Computed values

Crystal & Case & Functional & Remark & q(E$_F$ = E$_{VBM}$), a-In$_3$GaZn$_2$O$_8$ [e] & Equilibrium charge state at E$_F$ = E$_C$ in a-In$_3$GaZn$_2$O$_8$ [e] \\
\hline
interstitial N near the interface of amorphous HfO2 on amorphous In3GaZn2O8 & 0.6 Å into the amorphous In3GaZn2O8 from interface 2, bonded to 2 O at charge +3, bonded to 2 Hf + 1 In + 1 O at charge -1 & TASK & one site in one model; shallow levels aren't counted; includes a wider rearrangement of the stack; a more oxidized form may be more stable & 3 & -1 \\